Computed values

Formula; Space group; Case; Functional; Result
SrHf7O15 (101); P-1, #2; -; r2SCAN; ionization potential 6.7 eV
CsNb2Ir17; P-3m1, #164; -; r2SCAN; heat of formation 0.1 eV per atom
Cu3Au-type Pt3Sn; -; -; PBEsol; incompressibility 230 GPa
Ba2PdGe; P21/m; (001) surface; r2SCAN; work function φ 1.7 eV